First-principles data

Within DFT-r2SCAN, SrAg2PbS4 (I-42m) (+0.75% uniaxial strain along [100]) is found to have a lattice constant c of 7.793 Å, a density of 5.569 g/cm³, a mean distance to the nearest neighbour of 2.611 Å, a shortest distance from S to its first shell of neighbours of 2.490 Å, a longest distance from S to its first shell of neighbours of 2.493 Å and a mean transverse strain of -0.243 %.

Within DFT-PBEsol, orthorhombic InAl2P3 (Imm2) is found to have a density of 3.301 g/cm³, a mean distance to the nearest neighbour of 2.390 Å, a lattice constant a of 3.960 Å, a lattice constant b of 11.87 Å, a lattice constant c of 5.600 Å and a mean distance from the P site to its 4 nearest neighbours of 2.427 Å.

tetragonal ordered MnCd0.5Zn0.5O2 (I-42m) was studied in DFT-r2SCAN (remark: not the ground state), where its bulk modulus equals 126 GPa.

rhombohedral BaYB2O6 (R-3) was studied in rMS-RPBEl, where its energy of formation equals -2.6 eV/atom.

MgGa2GeO6 (R3) was studied in DFT-r2SCAN, where its static permittivity equals 12.

Within SCAN0, zinc-blende CdS is found to have a calculated smallest direct gap of 2.983 eV. As measured, it has a band gap of 2.42 eV (sphalerite, 298 K).

monoclinic ordered Cs1.5K0.5LiP (Pm) was studied in DFT-PBEsol, where its shear modulus (Hill average) equals 6.09 GPa, its Young's modulus (Hill average) equals 16.27 GPa, its Poisson's ratio (Hill average) equals 0.335, its longitudinal speed of sound in a polycrystal equals 2.728 km/s and its transverse speed of sound in a polycrystal equals 1.358 km/s.

cubic ordered GaP0.875As0.125 (F-43m) was studied in DFT-PBEsol (remark: without LO-TO splitting), where its top optical phonon equals 360 cm-1.